Crystal, Space group, System, expt., Method, Remark, Result
Zn6CdSe3Te4, R3m, under biaxial strain of +3% in the (0001) plane, -, Stillinger-Weber (force field), -, total energy per atom referenced to zero strain 15.80 meV atom⁻¹; average in-plane stress (tensile positive) 3.025 GPa
Te3MoO12, R-3, under biaxial strain of +0.5% in the (0001) plane, -, optB88-vdW, doubtful, hole eff. mass (directional harmonic avg.) 2.091 mₑ
SrPbHf2O6, Amm2, -, -, HSE06@PBE, -, calculated E_g^dir 4.744 eV
Mo2Hf2CN3, P-6m2, -, -, PET-MAD-S 1.6 (machine-learned potential), -, formation energy -0.88 eV/atom
rock-salt tantalum(IV) carbide, -, -, -, r²SCAN, -, electronic density of states near the Fermi level (within about 0.2 eV) 0.305 states/eV per atom; mean Fermi speed 9.980 10⁵ m/s
SnAu2Ag, Pmm2, -, -, PBE, -, volume 19.9 Å3/atom
SnCoCuBi, P3m1, -, -, PBEsol, -, in-plane ρ_0 × λ (⊥ c) 9.190 10⁻¹⁶ Ω m²; ρ_0λ along c 20.45 10⁻¹⁶ Ω m²
rutile SnO2, P42/mnm, -, electron mass 0.3 m_e (density-of-states), r²SCAN, -, m_e* 0.21 mₑ
zirconium diantimonide, Fddd, under biaxial strain of -2.25% in the (100) plane, -, r²SCAN, -, electronic density of states near the Fermi level (within about 0.2 eV) 0.576 states/eV per atom
MgAl2ZrO6, P4/mmm, -, -, PBEsol, -, m_e* 0.66 mₑ
NiPt2RuSi4, Pm, -, -, PBEsol, -, formation energy -0.71 eV/atom
zinc metavanadate, C2, under biaxial strain of +2.4% in the (001) plane, -, r²SCAN, doubtful: this method may have relaxed the cell to another structure than the given one, hole eff. mass (directional harmonic avg.) 2.052 mₑ
B4 zinc monoxide, -, -, band gap 3.37 eV (wurtzite), r²SCAN, -, calculated electronic band gap 1.19 eV
Sc2Sn2SeTe4, Cm, -, -, PBE0, -, calculated electronic band gap 1.60 eV
indium monobismuthide, P4/nmm, "uniaxial [001] strain of +2.4%, laterally clamped", -, PBEsol, -, "electronic density of states near the Fermi level (within about 0.2 eV) 0.266 states/eV per atom; total energy per atom referenced to zero strain 1.745 meV atom⁻¹; uniaxial stress (+ tensile, − compressive) 0.912 GPa"
LaAuIn, P-62m, on the lattice of LaRhIn, -, PBE, -, mean nearest-neighbor separation 2.945 angstrom; mean distance d_avg of the 9 nearest atoms from the Au site 3.017 angstrom
cotunnite hafnium(IV) oxide, -, under biaxial strain of -2.25% in the (100) plane, unstrained HfO2 (phase not stated): band gap 5.68 eV, HSE06@PBE, -, calculated electronic band gap 4.88 eV
TaNbN2, P-3m1, +0.75% shear strain between [1-100] and [0001], -, MACE-MPA-0 (machine-learned potential), -, total energy per atom referenced to zero strain 0.299 meV atom⁻¹; stress in shear 1.184 GPa
Ni2PdPt3Co2, Pmm2, -, -, revTPSS, -, net magnetization 0.88 Bohr magnetons per atom
ordered Mg0.5Zn0.5Se, P3m1, -, -, PBE, -, lattice parameter along the a axis 4.143 angstrom; c lattice constant 13.59 angstrom; density 4.071 g/cm3; mean nearest-neighbor separation 2.520 angstrom
Sn4Co2NiPd, P-3m1, -, -, r²SCAN, doubtful: it includes the strain energy of another functional's geometry, formation energy -0.13 eV/atom
InSbNP, P3m1, "(0001) biaxial strain, ε_∥ = +2%, ε_⊥ = 0", -, PBE+D3(BJ), -, total energy per atom referenced to zero strain 10.93 meV atom⁻¹; average in-plane stress (tensile positive) 3.795 GPa
B2 PtHf, -, -, -, rSCAN, -, electronic density of states near the Fermi level (within about 0.2 eV) 0.735 states/eV per atom; mean Fermi speed 6.517 10⁵ m/s; Voigt–Reuss–Hill shear modulus 35.78 GPa; aggregate Young's modulus Y (VRH) 101.2 GPa; stiffness matrix element C11 226.7 GPa; stiffness matrix element C12 179.3 GPa
Ni2Pt3PdFe2, Cmmm, -, -, WC, -, net magnetization 1.14 Bohr magnetons per atom